Computed values

NiCoNbSi₂ in I4̄m2, #119 was studied in TM, where its enthalpy of formation equals -0.67 eV per atom.
AgPtMg₂ in P4/mmm, #123 was studied in hybrid DFT (HSE06), where its enthalpy of formation equals -0.61 eV per atom.
W2SiGe in Cmmm was studied in PET-OMat-S (machine-learned potential), where its enthalpy of formation equals 0.34 eV per atom.
PdPtZr₂ in Amm2, #38 was studied in DFT (r2SCAN), where its enthalpy of formation equals -0.96 eV per atom.
Nb4Mo3Ir in Pmmm was studied in optB86b-vdW (remark: doubtful: it includes the strain energy of another functional's geometry), where its enthalpy of formation equals -0.25 eV per atom.
Within DFT (r2SCAN), Rh₄V in I4/m, #87 is found to have an enthalpy of formation of -0.27 eV per atom.
Within DFT (LDA), PbGe₃ in C2/m, #12 (remark: doubtful: it includes the strain energy of another functional's geometry) is found to have an enthalpy of formation of 0.18 eV per atom.
AlIn₂PTe₃ in Cm, #8 was studied in PBEsol+D3(BJ) (remark: doubtful: it includes the strain energy of another functional's geometry), where its enthalpy of formation equals -0.20 eV per atom.
Within WC, Al₃CuMg₃Ge₂ in P6̄2m, #189 (remark: doubtful: it includes the strain energy of another functional's geometry) is found to have an enthalpy of formation of -0.20 eV per atom.
Within hybrid DFT (HSE06), Li₅AlO₄ (pentalithium aluminate) in P2/m, #10 is found to have an enthalpy of formation of -2.22 eV per atom.
Within DFT (r2SCAN), Hf3In3Al2 in P-62m is found to have an enthalpy of formation of -0.27 eV per atom.
Within PET-MAD-S 1.6 (machine-learned potential), InNaRb₂F₆ in I4/m, #87 (remark: doubtful) is found to have an enthalpy of formation of -3.04 eV per atom.
Within GAM, La₄P₃Se in I4/mmm, #139 is found to have an enthalpy of formation of -1.25 eV per atom.
Within DFT (r2SCAN), CdZn5S3Se3 in P3m1 is found to have an enthalpy of formation of -0.88 eV per atom.
BaSrZn₂SiGa in P3m1, #156 was studied in DFT (r2SCAN), where its enthalpy of formation equals -0.43 eV per atom.
MgTi4InN2 in P-6m2 was studied in DFT (PBEsol), where its enthalpy of formation equals -1.13 eV per atom.